r2SCAN meta-GGA gives cubic Laves phase GdMg2 a Gd 5d orbital occupancy per atom of 2.6, a barycentre of the filled part of the Gd 5d band referenced to the Fermi energy of -0.98 eV, a Gd 4f orbital occupancy per atom of 7.0 and a barycentre of the filled part of the Gd 4f band referenced to the Fermi energy of -5.64 eV.
r2SCAN meta-GGA gives BaTaO2N (P4mm) an E_hull of 48 meV per atom, a crystal binding energy relative to isolated atoms of 6.70 eV per atom, a crystal density of 8.48 g/cm^3 and a formation energy with SOC of -2.608 eV per atom.